rhombohedral Hf3Zr2N5 [R-3m], -1.5% uniaxial strain along [010] | PET-OMat-S (machine-learned potential) | strain energy per atom: 2.534 meV atom⁻¹ | uniaxial stress (+ tensile, − compressive): -4.664 GPa